Calculated properties

W₂Cr₂CN₃ (P6̄m2) by PET-OMat-S (machine-learned potential) → formation energy from the elements -0.3 eV/atom
BaZn₂Al₅ (Immm) by r²SCAN+SOC (remark: doubtful: it includes the strain energy of another functional's geometry) → formation energy from the elements -0.2 eV/atom
NbPtGe (Pnma) by DFT (PBEsol) → formation energy from the elements -0.6 eV/atom
Cu2ZnGa2S5 (Cm) by MACE-MPA-0 (machine-learned potential) → formation energy from the elements -0.6 eV/atom
K2Na2PdPtAs4 (C2/m) by r²SCAN+rVV10 (remark: doubtful: it includes the strain energy of another functional's geometry) → formation energy from the elements -0.6 eV/atom
Pb2Cl5F (I4mm) by r2SCAN meta-GGA → formation energy from the elements -1.1 eV/atom
SrMoF₆ (Fm3̄m) by r2SCAN meta-GGA → formation energy from the elements -3.3 eV/atom
Mo₃WAu₈ (Imm2) by r2SCAN meta-GGA → formation energy from the elements 0.3 eV/atom